DFT results

Cu2ScO4 [C2/c], (101) surface
functional: r²SCAN+U
surface energy: 1.51 J/m2

GaInO₃ [Pnma]
functional: DFT (r2SCAN)
formation energy: -1.91 eV/atom

Al₄PtSr [Pmma]
functional: DFT (r2SCAN)
volume: 20.0 Å³/atom

KCuPtS3 [C2/m]
functional: DFT (r2SCAN)
volume: 21.2 Å³/atom

AlCo₆Ge [P4/mmm]
functional: DFT (r2SCAN)
volume: 11.3 Å³/atom

ZrBr3 [Fddd]
functional: r²SCAN+rVV10
volume: 29.5 Å³/atom

FKO₃Te [P2₁/c], (011) surface
functional: r²SCAN+rVV10
remark: perhaps lowered by a distortion
surface energy: 0.31 J/m2

LiZnAsO4 [I-4]
functional: DFT (r2SCAN)
magnetic moment: 0.00 μB/atom

AlCoRuSi [P2₁]
functional: DFT (r2SCAN)
volume: 12.4 Å³/atom

B₂O₉W₂ [R32]
functional: r²SCAN+D4
volume: 12.1 Å³/atom

Hg₂Mn₂O₇ [Fd-3m], (211) surface
functional: DFT (r2SCAN)
work function: 6.48 eV

Ca₅N₆Ti₂ [C2/m]
functional: DFT (r2SCAN)
density: 3.09 g/cm³
energy above competing phases: 44 meV/atom
cohesive energy: 5.13 eV/atom

Hf₂Li₁₂Mg₃N₁₈Zr₇ [Cm]
functional: DFT (r2SCAN)
density: 5.10 g/cm³
energy above competing phases: 67 meV/atom
cohesive energy: 5.22 eV/atom

GeO₃₂Zr₁₅ [P1], neutral oxygen vacancy
functional: DFT (r2SCAN)
change of the net moment by a vacancy: 0.00 μB

Al₂O₅Te [P-1], (001) surface
functional: DFT (r2SCAN)
remark: with the H2O split
adsorption energy of H2O: -0.90 eV

AsBMo₇O₄₈Si₁₅ [P1]
functional: r²SCAN+U
formation energy: -2.61 eV/atom

MgSiO3 [C2/m]
functional: DFT (PBEsol)
formation energy: -2.84 eV/atom
lab value: MgSiO3 (enstatite, Pbca): formation enthalpy = -1545.6 kJ/mol (298 K, assessed for consistency with phase equilibria)

cubic perovskite cesium cadmium fluoride
functional: r²SCAN+rVV10
bulk modulus: 69 GPa
lab value: bulk modulus = 63.31 GPa (cubic perovskite, 298 K, adiabatic, from single-crystal elastic constants, ultrasonic pulse)

orthorhombic calcium stannate, (001) surface
functional: DFT (r2SCAN)
surface energy: 1.44 J/m2

C₉Hf₇Sc₃ [R-3m]
functional: DFT (r2SCAN)
remark: the magnetic order is undecided
magnetic moment: 0.02 μB/atom

Co3PdPt2 [P63/mcm]
functional: DFT (r2SCAN)
volume: 13.3 Å³/atom

RhSbSe [P213]
functional: r²SCAN+rVV10
bulk modulus: 128 GPa

Ir₈TlW [Cmcm]
functional: DFT (r2SCAN)
elongation of the equilibrium shape: 1
flatness of the equilibrium shape: 14.92
share of the equilibrium shape on its main form of face: 88 %
mean surface energy of the equilibrium shape: 0.46 J/m²

SnONH [R3m]
functional: r²SCAN+rVV10
volume: 11.3 Å³/atom